Relaxed structures from a DFT study of Mn on Ga's site at the Ga core of the perfect 60° dislocation in GaAs (F-43m)

They can include metastable forms and reference structures, such as a clean host or a free molecule. Learned potentials proposed many of the starting structures, and made any amorphous part.

The defect in the dipole's cell (As288Ga287Mn, net moment 4 μB), relaxed in r2SCAN:
576
Lattice="18.9511 -19.7375 -0.8986 22.6495 19.7375 0.508 0 0 16.0337" pbc="T T T"
As 24.849 -0.433 -0.23
As 23.025 -3.708 0.01
Ga 18.342 -2.879 -0.003
Ga 25.333 -2.872 0.013
Ga 23.185 -6.172 0.14
As 16.105 -3.751 0.086
As 20.636 -16.861 0.216
Ga 23.019 -16.027 0.21
As 23.186 -13.561 0.238
As 25.605 -10.281 0.23
Ga 20.929 -9.453 0.224
As 20.878 -6.991 0.163
As 27.953 -6.935 0.202
Ga 16.273 -6.19 0.225
As 30.322 -3.474 0.172
Ga 16.099 -16.037 0.283
As 16.269 -13.581 0.335
Ga 25.551 -12.771 0.252
Ga 18.576 -12.741 0.271
As 18.624 -10.285 0.27
Ga 27.951 -9.451 0.268
Ga 30.294 -6.02 0.264
Ga 14.075 -9.471 0.39
As 14.016 -7.05 0.393
Ga 11.646 -3.015 0.419
As 11.138 -0.641 0.382
As 11.791 -10.274 0.516
Ga 32.84 -2.816 0.457
Ga 9.475 -6.365 0.625
As 7.162 -7.043 0.73
As 9.471 -3.983 0.748
As 33.37 -0.4 0.664
As 40.406 -0.437 0.674
Ga 35.842 0.454 0.723
Ga 5.166 -2.855 0.88
As 36.424 2.876 0.864
Ga 32.16 3.999 1.023
Ga 34.453 7.06 0.967
As 5.703 -0.439 1.077
Ga 8.13 0.331 1.069
Ga 1.183 0.442 1.054
As 8.821 2.742 1.14
As 29.916 3.168 1.13
As 32.14 6.386 1.062
As 11.315 5.997 1.249
Ga 27.567 7.078 1.245
Ga 29.815 10.288 1.169
Ga 11.358 3.447 1.265
Ga 13.652 6.917 1.324
As 13.657 9.437 1.272
As 27.525 9.499 1.262
Ga 16.002 10.265 1.347
Ga 25.329 13.59 1.344
Ga 25.458 3.741 1.407
As 18.409 6.148 1.405
As 25.32 6.187 1.351
Ga 20.714 6.98 1.401
As 20.67 9.442 1.376
Ga 22.974 10.28 1.352
As 23.026 12.737 1.383
As 16.061 12.753 1.353
Ga 18.42 13.553 1.398
As 25.499 16.041 1.424
As 14.45 -0.543 1.544
As 16.257 2.832 1.46
As 23.223 2.859 1.5
Ga 18.56 3.683 1.488
As 18.612 16.018 1.461
Ga 20.986 16.861 1.47
As 21.38 -0.44 1.747
As 28.376 -0.345 1.749
Ga 16.681 0.385 1.666
Ga 23.639 0.42 1.729
Ga 30.44 0.908 1.804
As 19.527 -3.715 2.023
Ga 21.804 -2.882 1.984
As 26.62 -3.654 2.059
Ga 14.936 -2.928 2.073
Ga 28.968 -2.774 2.114
Ga 19.527 -16.023 2.227
Ga 22.038 -12.734 2.243
As 22.094 -10.268 2.23
Ga 24.425 -9.454 2.224
As 17.426 -7.009 2.229
As 24.394 -6.977 2.16
Ga 19.704 -6.169 2.159
Ga 26.723 -6.137 2.184
As 17.187 -16.884 2.267
As 19.706 -13.564 2.267
As 29.118 -10.325 2.292
Ga 17.488 -9.455 2.279
As 31.475 -6.898 2.304
Ga 15.185 -12.719 2.354
As 15.203 -10.286 2.38
Ga 12.873 -6.26 2.416
As 12.752 -3.848 2.402
Ga 10.642 -9.513 2.545
Ga 33.851 -6.126 2.453
As 33.997 -3.639 2.497
As 10.615 -7.116 2.602
Ga 36.432 -2.866 2.568
As 36.928 -0.431 2.701
Ga 39.323 0.422 2.683
Mn 32.758 0.724 2.724
Ga 6.073 -6.203 2.758
Ga 8.459 -3.093 2.795
As 6.156 -3.773 2.858
Ga 35.422 3.814 2.89
As 2.26 -0.415 3.05
As 33.128 3.118 3.03
As 35.541 6.233 2.955
As 9.044 -0.726 3.096
Ga 4.641 0.437 3.078
As 5.2 2.863 3.11
Ga 7.651 3.618 3.139
Ga 31.001 7.125 3.095
Ga 28.778 3.896 3.178
As 7.758 6.109 3.162
As 28.727 6.308 3.228
Ga 10.139 6.884 3.233
As 30.966 9.526 3.151
As 12.67 2.703 3.307
As 24.115 9.455 3.348
Ga 12.488 10.311 3.256
Ga 26.395 10.309 3.281
As 26.425 12.744 3.331
Ga 13.15 0.234 3.428
As 26.614 2.91 3.415
Ga 14.991 3.633 3.421
As 14.881 6.118 3.352
As 21.887 6.158 3.409
Ga 17.209 6.961 3.395
Ga 24.166 7.006 3.36
As 17.181 9.438 3.36
Ga 19.508 10.261 3.38
As 19.569 12.727 3.399
Ga 21.897 13.563 3.396
Ga 24.426 16.889 3.443
As 19.774 2.856 3.516
Ga 22.048 3.702 3.487
As 22.09 16.022 3.463
As 17.908 -0.446 3.717
Ga 20.169 0.409 3.708
Ga 27.107 0.5 3.695
As 24.871 -0.428 3.763
As 23.026 -3.706 4.017
Ga 18.342 -2.879 4.005
Ga 25.333 -2.869 4.017
Ga 23.187 -6.17 4.148
As 16.105 -3.751 4.095
As 20.638 -16.86 4.222
Ga 23.02 -16.026 4.217
As 23.187 -13.559 4.246
As 25.607 -10.277 4.238
Ga 20.93 -9.451 4.232
As 20.88 -6.99 4.171
As 27.961 -6.925 4.212
Ga 16.273 -6.19 4.233
As 30.347 -3.445 4.191
Ga 16.111 -16.032 4.284
As 16.275 -13.578 4.342
Ga 25.553 -12.768 4.26
Ga 18.58 -12.739 4.279
As 18.626 -10.283 4.278
Ga 27.954 -9.444 4.277
Ga 30.303 -5.998 4.276
Ga 14.073 -9.471 4.4
As 14.016 -7.05 4.402
Ga 11.645 -3.015 4.427
As 11.138 -0.641 4.39
As 11.788 -10.274 4.528
Ga 32.885 -2.724 4.507
Ga 9.475 -6.365 4.634
As 7.161 -7.043 4.738
As 40.41 -0.436 4.674
Ga 35.886 0.449 4.732
As 9.47 -3.983 4.757
As 33.473 -0.309 4.793
Ga 5.165 -2.855 4.888
As 36.447 2.874 4.855
Ga 34.447 7.06 4.982
As 5.702 -0.439 5.084
Ga 8.129 0.331 5.078
Ga 1.185 0.443 5.058
As 8.821 2.742 5.148
Ga 32.137 4.016 5.055
As 32.129 6.397 5.092
As 29.919 3.114 5.165
Ga 27.568 7.078 5.248
Ga 29.815 10.288 5.178
Ga 11.359 3.447 5.273
As 11.316 5.998 5.258
Ga 13.653 6.917 5.333
As 13.658 9.438 5.281
As 27.524 9.498 5.268
Ga 25.456 3.739 5.414
As 18.409 6.148 5.412
As 25.321 6.186 5.358
Ga 20.714 6.98 5.409
As 20.67 9.442 5.383
Ga 16.002 10.266 5.354
Ga 22.974 10.28 5.359
As 23.026 12.737 5.39
As 16.062 12.754 5.361
Ga 18.42 13.556 5.405
Ga 25.329 13.591 5.351
As 25.498 16.042 5.431
As 16.257 2.832 5.468
As 23.221 2.858 5.505
Ga 18.56 3.683 5.495
As 18.61 16.022 5.465
Ga 20.985 16.864 5.476
As 14.45 -0.543 5.552
As 21.384 -0.441 5.748
Ga 16.68 0.384 5.673
Ga 23.645 0.419 5.722
As 28.305 -0.355 5.768
As 19.527 -3.715 6.031
Ga 21.803 -2.882 5.99
As 26.612 -3.657 6.067
Ga 14.936 -2.928 6.081
Ga 28.957 -2.775 6.117
Ga 30.3 0.907 6.097
Ga 19.532 -16.022 6.235
As 22.095 -10.268 6.238
Ga 24.425 -9.454 6.232
As 17.425 -7.01 6.237
As 24.393 -6.978 6.168
Ga 19.704 -6.17 6.167
Ga 26.72 -6.138 6.191
As 17.194 -16.881 6.273
As 19.709 -13.563 6.275
Ga 22.04 -12.734 6.252
As 29.119 -10.323 6.3
Ga 17.487 -9.456 6.288
As 31.477 -6.895 6.312
Ga 15.183 -12.723 6.361
As 15.203 -10.289 6.388
Ga 12.873 -6.259 6.425
As 12.752 -3.847 6.41
Ga 33.855 -6.133 6.464
As 34.014 -3.652 6.511
Ga 10.64 -9.511 6.556
As 10.615 -7.114 6.612
Ga 36.444 -2.863 6.579
As 36.971 -0.432 6.707
Ga 39.348 0.422 6.694
Ga 6.072 -6.203 6.767
Ga 8.458 -3.093 6.803
Ga 32.593 0.74 6.837
As 6.155 -3.772 6.867
Ga 35.466 3.798 6.885
As 33.176 3.1 7.01
As 35.542 6.22 6.961
As 9.043 -0.726 7.105
As 2.26 -0.413 7.056
Ga 4.641 0.437 7.086
As 5.2 2.864 7.117
Ga 7.65 3.618 7.147
Ga 30.99 7.138 7.115
Ga 28.763 3.908 7.172
As 7.759 6.11 7.17
As 28.718 6.317 7.238
Ga 10.139 6.885 7.241
As 30.962 9.536 7.166
As 12.67 2.703 7.316
Ga 12.488 10.312 7.264
Ga 26.394 10.309 7.287
As 26.424 12.745 7.338
Ga 13.15 0.234 7.436
As 26.602 2.913 7.427
Ga 14.992 3.632 7.429
As 14.881 6.118 7.361
As 21.887 6.158 7.417
Ga 17.209 6.961 7.403
Ga 24.165 7.006 7.365
As 17.181 9.438 7.367
As 24.114 9.456 7.355
Ga 19.509 10.261 7.387
As 19.57 12.728 7.406
Ga 21.898 13.564 7.404
As 19.773 2.854 7.523
Ga 22.046 3.701 7.494
As 22.09 16.023 7.469
Ga 24.426 16.891 7.45
As 17.908 -0.447 7.723
Ga 20.17 0.408 7.711
Ga 27.055 0.495 7.713
As 24.834 -0.435 7.777
As 23.022 -3.71 8.025
Ga 18.341 -2.88 8.013
Ga 25.327 -2.872 8.025
As 16.105 -3.752 8.103
As 20.641 -16.86 8.231
Ga 23.022 -16.026 8.226
As 25.608 -10.277 8.247
Ga 20.93 -9.452 8.24
As 20.878 -6.992 8.18
As 27.96 -6.924 8.22
Ga 16.271 -6.192 8.241
Ga 23.185 -6.173 8.156
As 30.341 -3.44 8.197
Ga 16.123 -16.033 8.294
As 16.277 -13.579 8.35
As 23.189 -13.559 8.255
Ga 25.553 -12.768 8.269
Ga 18.581 -12.739 8.287
As 18.626 -10.284 8.286
Ga 27.954 -9.444 8.285
Ga 30.302 -5.998 8.283
Ga 14.072 -9.475 8.408
As 14.015 -7.053 8.41
Ga 11.645 -3.015 8.436
As 11.137 -0.64 8.399
As 11.787 -10.281 8.535
Ga 32.88 -2.744 8.505
Ga 9.474 -6.363 8.644
As 7.16 -7.04 8.749
As 40.423 -0.437 8.689
Ga 35.919 0.446 8.724
As 9.47 -3.982 8.766
As 33.516 -0.324 8.779
Ga 5.164 -2.854 8.896
As 36.462 2.87 8.867
Ga 32.138 3.982 9.041
Ga 34.446 7.051 8.986
As 5.699 -0.437 9.094
Ga 8.127 0.332 9.086
Ga 1.192 0.443 9.07
As 32.132 6.37 9.087
As 8.819 2.743 9.156
As 29.901 3.123 9.164
Ga 29.811 10.292 9.191
Ga 11.358 3.447 9.281
As 11.316 5.998 9.266
Ga 13.653 6.917 9.341
Ga 27.56 7.083 9.256
As 13.659 9.437 9.289
As 27.521 9.502 9.277
Ga 25.446 3.743 9.422
As 18.41 6.146 9.42
As 25.315 6.188 9.368
Ga 20.715 6.98 9.417
As 20.671 9.442 9.391
Ga 16.004 10.261 9.364
Ga 22.974 10.281 9.367
As 16.066 12.748 9.37
As 23.026 12.738 9.399
Ga 18.423 13.553 9.414
Ga 25.328 13.592 9.359
As 25.497 16.044 9.44
As 16.258 2.831 9.476
As 23.213 2.859 9.515
Ga 18.561 3.681 9.503
As 18.618 16.019 9.475
Ga 20.992 16.863 9.486
As 14.451 -0.544 9.561
Ga 16.683 0.384 9.681
Ga 23.624 0.42 9.737
As 21.37 -0.443 9.76
As 28.279 -0.36 9.773
As 19.524 -3.717 10.04
Ga 21.799 -2.884 9.999
As 26.608 -3.66 10.074
Ga 14.936 -2.929 10.089
Ga 28.952 -2.775 10.126
Ga 30.268 0.911 10.067
Ga 19.535 -16.022 10.245
As 22.094 -10.269 10.247
Ga 24.424 -9.456 10.241
As 17.424 -7.013 10.246
As 24.391 -6.979 10.176
Ga 19.702 -6.172 10.176
Ga 26.718 -6.141 10.199
As 17.199 -16.883 10.284
As 19.709 -13.564 10.284
Ga 22.039 -12.735 10.26
As 29.119 -10.324 10.308
Ga 17.485 -9.458 10.296
As 31.477 -6.896 10.318
Ga 15.182 -12.727 10.368
As 15.201 -10.292 10.396
Ga 12.872 -6.261 10.432
As 12.752 -3.848 10.419
Ga 33.855 -6.133 10.466
As 34.015 -3.648 10.515
Ga 10.64 -9.515 10.562
As 10.615 -7.117 10.619
Ga 36.449 -2.867 10.588
As 36.972 -0.436 10.716
Ga 39.35 0.421 10.703
Ga 6.071 -6.199 10.776
Ga 8.458 -3.091 10.812
Ga 32.565 0.733 10.796
As 6.155 -3.769 10.876
Ga 35.461 3.792 10.888
As 33.17 3.088 11.01
As 35.54 6.215 10.968
As 9.045 -0.725 11.113
As 2.259 -0.413 11.072
Ga 4.64 0.437 11.098
As 5.199 2.864 11.128
Ga 30.996 7.123 11.113
Ga 7.65 3.618 11.156
Ga 28.754 3.918 11.176
As 7.758 6.109 11.179
As 28.716 6.323 11.244
Ga 10.139 6.884 11.249
As 30.965 9.525 11.169
As 12.67 2.703 11.324
Ga 12.489 10.31 11.271
Ga 26.391 10.313 11.296
As 26.423 12.747 11.347
Ga 13.151 0.233 11.443
As 26.598 2.914 11.432
Ga 14.992 3.631 11.437
As 14.882 6.116 11.368
As 21.885 6.158 11.427
Ga 17.211 6.957 11.411
Ga 24.163 7.007 11.377
As 17.184 9.432 11.374
As 24.113 9.457 11.365
Ga 19.51 10.26 11.397
As 19.571 12.727 11.416
Ga 21.899 13.564 11.414
As 19.771 2.855 11.535
Ga 22.044 3.702 11.505
As 22.091 16.023 11.482
Ga 24.426 16.891 11.461
As 17.907 -0.447 11.735
Ga 20.168 0.409 11.726
Ga 27.041 0.496 11.719
As 24.824 -0.437 11.785
As 23.019 -3.711 12.034
Ga 18.341 -2.881 12.023
Ga 25.324 -2.874 12.033
As 16.105 -3.753 12.112
As 20.636 -16.86 12.244
Ga 23.019 -16.027 12.237
Ga 20.929 -9.454 12.249
As 20.876 -6.993 12.188
As 27.958 -6.928 12.227
Ga 23.183 -6.175 12.164
As 30.336 -3.448 12.202
Ga 16.12 -16.035 12.301
As 23.187 -13.56 12.264
Ga 25.552 -12.77 12.278
Ga 18.579 -12.74 12.295
As 18.624 -10.285 12.295
As 25.606 -10.279 12.255
Ga 27.953 -9.448 12.293
Ga 16.271 -6.193 12.25
Ga 30.3 -6.005 12.291
As 16.275 -13.58 12.358
Ga 14.071 -9.476 12.416
As 14.014 -7.054 12.418
Ga 11.645 -3.015 12.444
As 11.138 -0.64 12.407
As 11.787 -10.283 12.542
Ga 32.87 -2.757 12.509
Ga 9.475 -6.364 12.65
As 40.406 -0.435 12.707
As 33.498 -0.332 12.735
Ga 35.905 0.445 12.725
As 7.161 -7.041 12.754
As 9.47 -3.982 12.773
Ga 5.165 -2.854 12.906
As 36.457 2.868 12.872
Ga 32.139 3.975 13.047
Ga 34.446 7.049 12.993
As 5.702 -0.438 13.103
Ga 8.13 0.331 13.095
Ga 1.183 0.443 13.084
As 32.133 6.364 13.093
As 8.82 2.742 13.165
As 29.895 3.132 13.161
Ga 29.813 10.29 13.193
Ga 11.358 3.446 13.29
As 11.315 5.996 13.274
Ga 13.653 6.915 13.349
Ga 27.559 7.088 13.263
As 13.659 9.434 13.296
As 27.521 9.506 13.284
Ga 25.451 3.742 13.434
As 18.409 6.147 13.431
As 25.317 6.188 13.377
Ga 20.714 6.979 13.427
As 20.671 9.441 13.401
Ga 16.005 10.256 13.368
Ga 22.974 10.281 13.378
As 16.067 12.741 13.37
As 23.026 12.737 13.408
Ga 18.423 13.553 13.424
Ga 25.329 13.591 13.37
As 25.498 16.042 13.45
As 16.258 2.832 13.485
As 23.217 2.859 13.526
Ga 18.56 3.682 13.514
As 18.614 16.02 13.489
Ga 20.988 16.863 13.497
As 14.45 -0.544 13.57
Ga 16.681 0.384 13.691
As 21.377 -0.441 13.774
As 28.269 -0.37 13.771
Ga 23.635 0.421 13.754
As 19.526 -3.716 14.049
Ga 21.802 -2.883 14.01
Ga 30.25 0.911 14.037
As 26.604 -3.664 14.081
Ga 14.936 -2.928 14.098
Ga 28.948 -2.785 14.13
Ga 24.423 -9.458 14.249
As 24.389 -6.981 14.184
Ga 19.703 -6.171 14.184
Ga 26.717 -6.145 14.207
As 17.183 -16.882 14.299
Ga 19.525 -16.023 14.257
As 19.705 -13.565 14.293
Ga 22.037 -12.736 14.269
As 22.092 -10.27 14.255
As 29.117 -10.327 14.317
Ga 17.485 -9.458 14.304
As 17.424 -7.012 14.254
As 31.475 -6.905 14.325
Ga 15.18 -12.728 14.377
As 15.201 -10.293 14.405
Ga 12.873 -6.26 14.44
As 12.752 -3.847 14.427
Ga 33.855 -6.152 14.465
As 34.011 -3.676 14.508
Ga 10.642 -9.512 14.568
As 10.615 -7.115 14.627
Ga 36.435 -2.871 14.6
As 36.922 -0.431 14.74
Ga 39.322 0.424 14.721
Ga 6.073 -6.203 14.784
Ga 8.459 -3.093 14.82
Ga 32.552 0.725 14.751
As 6.156 -3.773 14.884
Ga 35.456 3.789 14.895
As 33.167 3.075 15.019
As 35.538 6.213 14.975
As 9.045 -0.726 15.121
As 2.26 -0.415 15.079
Ga 4.641 0.437 15.106
As 5.2 2.863 15.136
Ga 30.999 7.131 15.115
Ga 7.65 3.617 15.164
Ga 28.758 3.928 15.178
As 7.758 6.108 15.188
As 28.719 6.331 15.249
As 30.966 9.53 15.174
As 12.67 2.703 15.332
Ga 10.138 6.882 15.257
Ga 12.487 10.305 15.279
Ga 26.394 10.309 15.307
As 26.609 2.91 15.442
Ga 14.992 3.632 15.446
As 14.881 6.117 15.378
As 21.887 6.158 15.436
Ga 17.209 6.961 15.421
Ga 24.165 7.007 15.386
As 17.181 9.438 15.385
As 24.114 9.456 15.374
Ga 19.509 10.26 15.405
As 19.57 12.726 15.425
As 26.424 12.744 15.357
Ga 21.898 13.563 15.422
Ga 13.15 0.234 15.452
As 19.773 2.855 15.544
Ga 22.047 3.702 15.516
As 22.091 16.022 15.49
Ga 24.426 16.889 15.47
As 17.908 -0.446 15.744
Ga 20.169 0.409 15.736
Ga 27.076 0.494 15.743
